First-principles data

CdP (cadmium phosphide) (space group #61), spin polarisation off | DFT (r2SCAN) | density: 5.53 g/cm³ | cohesive energy: 2.37 eV/atom
RhPdSn (space group Pnma) | DFT (r2SCAN) | phonon-limited resistivity at 300 K: 28.0 μΩ cm
Li2Cr(CO3)(PO4) (space group P21) | Boltzmann equation in r2SCAN+U (remark: without scattering by spins) | ratio of the best direction's lattice thermal conductivity to the worst's at 300 K by the Boltzmann equation in r2SCAN+U: 1.34 | lattice thermal conductivity in its worst direction at 300 K by the Boltzmann equation in r2SCAN+U: 2.34 W/(m K) | mean lattice thermal conductivity in r2SCAN+U at 300 K: 2.76 W/(m K)
NaCu$_{4}$O(PO$_{4}$)$_{2}$Cl (space group #14) | r2SCAN+U | formation energy: -1.70 eV/atom
double perovskite Ba$_{2}$ScTaO$_{6}$ | DFT (r2SCAN) | lattice thermal conductivity in r2SCAN at 300 K in the best direction: 7.53 W/(m K)
Sr-Ca-Tl compound SrCaTl (space group #62), (201)-oriented surface | DFT (r2SCAN) | work function: 2.74 eV
Ta-W compound TaW$_{3}$ (space group #71) | DFT (r2SCAN) | density: 18.62 g/cm³ | energy above competing phases: 5 meV/atom | cohesive energy: 8.06 eV/atom | states at Fermi level: 0.34 per eV per atom
HoInO$_{3}$ (holmium indium oxide) (space group #185) | r2SCAN+rVV10 (remark: 4f moments left out) | net magnetic moment: 0.00 μB/atom
TiRu$_{3}$O$_{8}$ (titanium ruthenium oxide) (space group #71) | DFT (r2SCAN) | formation energy: -1.68 eV/atom
magnesium tetraphosphide (MgP$_{4}$) (space group #14), gap: HSE06, wavelength: 589, thickness: 500 | r2SCAN with independent particles and HSE06's gap | spread of the onset of absorption between polarisations: 0.68 eV | absorption coefficient at 589 nm: 2.35 per μm | limiting solar efficiency of a film 500 nm thick: 19.3 % | electronic permittivity by independent particles: 9.13
calcium metagermanate perovskite (space group #62) | hybrid DFT (HSE06) | calculated band gap: 3.87 eV
O'3-sodium nickelate (space group #12) | Meep, on r2SCAN+U with the gap of HSE06 | wire-grid extinction ratio at 248 nm: 21.5 dB | wire-grid transmittance at 248 nm: 50 %
Sc-Mg-Cd compound Sc$_{3}$MgCd$_{4}$ (space group #123) | DFT (r2SCAN) | volume: 21.5 Å³/atom
MgCd$_{2}$ZnTe$_{4}$ (magnesium cadmium zinc telluride) (space group #82) | hybrid DFT (HSE06) | calculated least direct gap: 2.05 eV | calculated band gap with spin-orbit coupling: 1.75 eV | density: 5.13 g/cm³ | energy above competing phases: 6 meV/atom
CdAlSbS (space group #29), (010)-oriented surface | DFT (r2SCAN) | surface energy: 0.29 J/m2
Ti-Ta-Nb compound TiTa$_{6}$Nb$_{2}$ (space group #164) | DFT (r2SCAN) | volume: 17.9 Å³/atom
ZrNb$_{2}$O$_{7}$ (zirconium niobium oxide) (space group #205) | hybrid DFT (HSE06) | volume: 19.6 Å³/atom
Ba$_{3}$SnN (barium tin nitride) (space group #194) | r2SCANh | volume: 34.6 Å³/atom
As2S5 (space group Fdd2) | DFT (r2SCAN) | formation energy: -0.07 eV/atom; vs lab value: As2S5 (amorphous): formation enthalpy -146 kJ/mol, or -0.216 eV/atom (298.15 K)
Sc6Mg3O (space group R-3m), (0001) surface | DFT (r2SCAN) | surface energy: 1.09 J/m2
Li(C$_{2}$H$_{3}$N)(BF$_{4}$) (space group #14) | DFT (r2SCAN) | Debye mean of the sound speeds: 1.97 km/s | highest sound speed in any direction: 3.61 km/s | lowest sound speed in any direction: 1.46 km/s | acoustic impedance of a polycrystal: 4.9 MRayl | least lattice thermal conductivity at 300 K by Cahill's model: 0.69 W/(m K)
pyroxene-type BiGaO$_{3}$ | r2SCAN+rVV10 | shear modulus: 45 GPa | Young's modulus: 117 GPa
BaLa$_{2}$O$_{2}$ (barium lanthanum oxide) (space group #139) | DFT (r2SCAN) | volume: 34.0 Å³/atom
Ti$_{5}$Ga$_{3}$B (titanium gallium boride) (space group #193), (10-10)-oriented surface | DFT (r2SCAN) | work function: 4.87 eV
half-Heusler TiNiSn (space group F-43m), temperature: 300, grain: 20 | DFT (PBEsol) | lattice thermal conductivity in its best direction at 300 K by the Boltzmann equation in PBEsol: 17.33 W/(m K) | mean lattice thermal conductivity with one isotope of each element at 300 K by the Boltzmann equation in PBEsol: 18.24 W/(m K) | share of the heat-carrying phonons' scattering that is by four-phonon collisions at 300 K by the Boltzmann equation in PBEsol: 3.6 % | free path beyond which half of the heat is carried at 300 K by the Boltzmann equation in PBEsol: 96.6 nm | lattice thermal conductivity along a at 300 K by the Boltzmann equation in PBEsol: 17.33 W/(m K) | lattice thermal conductivity along b at 300 K by the Boltzmann equation in PBEsol: 17.33 W/(m K); vs lab value: thermal conductivity 9.3 W/(m K) (half-Heusler, 298 K)
Ba2InTaO6 (space group Fm-3m) | Meep, on r2SCAN with the gap of HSE06 | efficiency of a flat lens's zone at 633 nm: 28.2 %
Tl$_{2}$TiO$_{3}$ (thallium titanium oxide) (space group #62) | r2SCAN with the gap of HSE06, with independent particles | film's extinction coefficient k at 365 nm: 0.02 | film's refractive index n at 365 nm: 2.78
Cu$_{2}$MgSiSeS$_{3}$ (space group #31) | hybrid DFT (HSE06) | calculated band gap: 2.72 eV
ScSbS$_{3}$ (space group #62) | DFT (r2SCAN) | calculated least direct gap: 1.79 eV
Cs2AgTaS4 (space group Fddd) | r2SCAN+rVV10 | bulk modulus: 19 GPa
GaVO4 (space group Cmcm) | r2SCAN+U | net magnetic moment: 0.00 μB/atom
Zr$_{6}$C$_{2}$N (space group #136) | linear response in r2SCAN | electron-phonon coupling λ: 0.44